Computed values

indium gallium oxide (amorphous, 3 In per 1 Ga), In atom (bonded to 5 O; 3.72 Å from the defect) at an O vacancy holding one H (charge +1; as H on metal; the missing O was bonded to 4 In; nearest metals In at 2.1 Å, In at 2.2 Å, In at 2.3 Å, In at 3.0 Å and Ga at 3.3 Å) by HSE06 on r2SCAN geometries (remark: such values missed their lab check, which had only other elements; a learned potential made the glass) → quadrupole coupling C_Q of ¹¹⁵In -240 MHz
reduced-density amorphous InGaZnO<sub>4</sub> (ρ = 5.24 g cm⁻³), O atom (bonded to 3 In and 1 Ga; 2.72 Å from the defect) at an O vacancy holding one H (charge -1; as H on metal; the missing O was bonded to 1 In, 1 Ga and 1 Zn; nearest metals Ga at 1.8 Å, Zn at 2.1 Å, In at 2.3 Å, Zn at 2.9 Å and Zn at 3.2 Å) by LAK on r2SCAN geometries (remark: such values missed their lab check; a learned potential made the glass; it may ionize in a larger cell; metals trap two of the electrons, and in HSE06 such forms are almost never as stable as charge +1) → quadrupole coupling C_Q of ¹⁷O 3.54 MHz
zinc-blende GeSi, Na<sub>Ge</sub> by DD-RSH-CAM (remark: not converged with the cell's size; unreliable, as a larger cell changes the relaxation energy greatly) → mean phonon energy (hole capture at charge -2) 25 meV
pristine monoclinic ZrO<sub>2</sub>(-111), C atom (bonded to 3 H and O) of intact adsorbed MeOH, coverage 0.75 per nm² by HSE06 ΔSCF on r2SCAN+rVV10 geometries (remark: not checked against measurements) → core-level C 1s binding-energy shift (relative to C bonded to 3 H and O in gaseous MeOH) -0.76 eV
a parallel bilayer of H-MoTe2 in AbA BcB stacking, at -4% biaxial strain, sites lettered from the bottom, anions in capitals by HSE06 on r2SCAN+rVV10 geometries (remark: not checked against measurements) → valence band maximum relative to the vacuum above (at M) -5.015 eV, share of the valence band maximum on layer 1 from the bottom 36 %, share of the valence band maximum on layer 2 from the bottom 64 %, conduction band minimum relative to the vacuum above (at 0.58 of the way from Γ to K) -3.728 eV, share of the conduction band minimum on layer 1 from the bottom 56 %, share of the conduction band minimum on layer 2 from the bottom 44 %
Si in place of one Ni atom 4.0 Å below the Ni/Si-terminated NiSi(111) surface, axes b < a < c by r2SCAN+rVV10 on rescaled rev-vdW-DF2 geometries (remark: the same calculation in rev-vdW-DF2 missed its lab check on pure metals) → substitution energy (Si taken from solid Si, Ni returned to ferromagnetic solid Ni) 2.52 eV
Mo-substitutional Si in freestanding ML MoSi<sub>2</sub>N<sub>4</sub> by rev-vdW-DF2 (remark: such values missed their lab check) → transition level above valence band (+1/0) -0.12 eV, transition level below conduction band (+1/0) 1.89 eV, transition level relative to the vacuum level (+1/0) -5.70 eV, transition level above valence band (0/-1) 0.57 eV, transition level below conduction band (0/-1) 1.19 eV, transition level relative to the vacuum level (0/-1) -5.01 eV
baddeleyite-type HfO<sub>2</sub>, Ag<sub>i</sub>, net spin 1 μB at charge +2 and 0 μB at charge +1 by HISS (remark: such values missed their lab check) → relaxation energy (charge +2, from the geometry of charge +1) 1.59 eV, relaxation energy (charge +1, from the geometry of charge +2) 1.61 eV